First-principles data

Q: What does r2SCAN meta-GGA give for Pt at the (11-22)[1-100] symmetric tilt grain boundary in hcp Ru (one solute atom per 0.95 nm²) (remark: not checked against measurements; the host has moments that may be an artifact)?
A: The E_seg^FS (substitutional site in bulk Ru → most stable site on either fracture surface, negative = bound) is -0.89 eV.